Simulation summary

| compound | space group | system | functional | remark | result |
|---|---|---|---|---|---|
| Pt12ScMg3 | P4/mmm, tetragonal | neutral Pt vacancy (site 3 of 5), 32 atoms per supercell, pure elements as reference | SevenNet-l3i5 (machine-learned potential) | - | formation enthalpy 1.5 eV |
| Tl2MnCl2Br4 | I4/mmm | (101) surface, 5.7 Å film | PBEsol+SOC | doubtful: it includes the strain energy of another functional's geometry | γ_surf 0.0 J/m2 |
| AgNCO | R-3, rhombohedral | neutral C vacancy, 24-atom supercell | r²SCAN+D4 | - | calculated largest eigenvalue gap in the neighborhood of the Fermi level 1.548 eV; calculated HOMO-LUMO energy gap ΔE_HL 1.548 eV |
| CdBa2 | I4/mmm, tetragonal | (110)-oriented surface, 17.8-Å-thick slab | HSE06 hybrid DFT | - | calculated bandgap energy 0.0 eV |
| BaLi2CsBr5 | P4/mmm, tetragonal | - | HSE06 hybrid DFT | - | calculated largest eigenvalue gap in the neighborhood of the Fermi level 5.407 eV; calculated HOMO-LUMO energy gap ΔE_HL 5.407 eV |
| YbCdSn | P-62m | (10-10) surface, 12.9 Å film | r2SCAN meta-GGA | - | mean distance to the closest neighbouring atom 3.018 angstrom; slab thickness between the outermost nuclei 11.88 angstrom; smallest interatomic separation 2.897 angstrom |
| AgScAs2 | - | film with its surfaces parallel to the (101) planes, roughly 11 angstroms thick, using the ordered phase's crystallographic axes, outermost silver atoms replaced by palladium | DFT-LDA | - | workfunction 4.0 eV |
| MoTi3C4 | C2/m, monoclinic | (010)-oriented surface, 7.6-Å-thick slab | r2SCAN meta-GGA | - | DOS within ~0.2 eV of E_F 0.346 states/eV per atom |
| Ti2Ir2Co2ZnGa | P-4m2 | Al substituting for Zn, 1 in 4 | GGA-PBEsol | - | substitution energy E_sub -1.1 eV |
| wurtzite-stannite CdCu2SiS4 | - | Fe dopant on a Si site, 1/4 substitution | r2SCAN meta-GGA | - | lattice parameter a 7.611 angstrom; b 6.467 angstrom; unit cell dimension c 6.261 angstrom; mean dopant-site bond length (CN = 4) 2.248 angstrom; relative change in volume per atom 0.778 % |
| AuPd3Cr | C2/c, monoclinic | (001)-oriented surface, 4.5-Å-thick slab | HSE06 hybrid DFT | not the ground state | workfunction 5.0 eV |
| AlIn3N2P2 | P3m1, trigonal | neutral P vacancy (next to 3 Al and 1 In), 32 atoms per supercell, pure elements as reference | TPSS | doubtful: it includes the strain energy of another functional's geometry | formation enthalpy 3.3 eV |